{"formula": "tetragonal Hf2TiVN (hafnium titanium vanadium nitride)", "sg": "#123", "xc": "MS-PBEl", "volume [Å³ per atom]": 15.8}
{"formula": "cubic Ca2AgSn intermetallic", "sg": "#225", "xc": "HSE06 hybrid DFT", "volume [Å³ per atom]": 27.0}
{"formula": "triclinic Sn2BeMgP2As2", "sg": "#1", "case": "(001)-plane biaxial strain: +1%", "xc": "HSE06 hybrid DFT", "volume [Å³ per atom]": 23.7}
{"formula": "hexagonal Pt5In intermetallic", "sg": "#189", "case": "(0001)-plane biaxial strain: +0.8%", "xc": "r2SCAN+SOC", "volume [Å³ per atom]": 16.1}
{"formula": "rhombohedral AlB4As5", "sg": "#160", "xc": "TM", "volume [Å³ per atom]": 15.1}
{"formula": "monoclinic Y2TeSeF2", "sg": "#12", "case": "(010)-plane biaxial strain: +1%", "xc": "MACE-MPA-0 (machine-learned potential)", "volume [Å³ per atom]": 23.9}
{"formula": "Cs2NaAlBr6", "sg": "Fm-3m", "xc": "DFT (PBEsol)", "volume [Å³ per atom]": 31.5}
{"formula": "rhombohedral KRhSe2 (potassium rhodium selenide)", "sg": "#160", "xc": "r2SCAN meta-GGA", "volume [Å³ per atom]": 23.0}